First-principles data

SrBaS6 (C2), 1 + 1 superlattice; HSE; mean distance from Ba to its 9 nearest neighbours: 3.307 Å; mean distance from Sr to its 9 nearest neighbours: 3.222 Å